{"formula": "BaLa2ZnO5", "sg": "I4/mcm", "xc": "GGA-PBEsol", "relative permittivity εr (electronic contribution, averaged over directions)": 4.904, "mean long-wavelength refractive index": 2.215, "linear birefringence (e-ray index minus o-ray index)": -0.029}
{"formula": "Sr2TlTaO6", "sg": "Fm-3m", "xc": "LAK", "remark": "doubtful", "hole effective mass (harmonic mean over directions) [m_0]": 0.634}
{"formula": "MnGa", "sg": "P213", "xc": "r2SCAN meta-GGA", "remark": "without LO-TO splitting", "maximum zone-center phonon frequency (no LO-TO splitting) [1/cm]": 249}
{"formula": "NaBaYWO6", "sg": "F-43m", "xc": "HSE06 hybrid DFT", "formation energy from the elements [eV/atom]": -2.79}
{"formula": "ordered Mo2.5W0.5Co", "sg": "P-4m2", "xc": "SevenNet-0 (machine-learned potential)", "incompressibility [GPa]": 283}
{"formula": "Hf2Sn", "sg": "Cmmm", "case": "+1% equibiaxial strain in (100)", "xc": "PET-OMat-S (machine-learned potential)", "volume [Å³ per atom]": 21.9}
{"formula": "LaNiZnGe", "sg": "R3m", "xc": "PBEsol+DMFT", "computed energy band gap [eV]": 0.00}
{"formula": "L21 HfCo2Ga", "xc": "WC", "computed energy band gap [eV]": 0.00}